vdW-DF run on CrMnP2S6 (C2), +1% biaxial strain in the (001) plane finished: V/N = 22 Å³/atom
DFT-r2SCAN run on LaYAlScO6 (R3, rhombohedral) finished: V/N = 14 Å³/atom
DFT-PBEsol run on CoAgAl2 (P4/mmm, tetragonal), under uniaxial strain of +2% in the [001] direction finished: V/N = 14 Å³/atom
DFT-PBE run on Rh4Ti3Al (Im-3m) finished: V/N = 15 Å³/atom